* N at the Σ7 (321)[-111] symmetric tilt grain boundary in fcc Ir, one solute atom per 0.83 nm²: DFT-PBEsol (remark: the same calculation in r2SCAN missed its lab check) impurity segregation energy at the preferred site with respect to an interstitial position in bulk Ir (negative = exothermic) -1.25 eV